formula	space group	case	theory	result
Sn3S4Se2	-	V_Se (q = 0) in a sheet, 27-atom cell, chemical potentials of the pure elements	PET-MAD-S 1.6+D3(BJ) (machine-learned potential)	formation energy 1.81 eV
zirconium tantalum germanide (ZrTa2Ge6)	C222	-	PET-MAD-S 1.6 (machine-learned potential)	polycrystalline shear wave velocity 3.113 km/s; Debye temperature (elastic) 400.7 K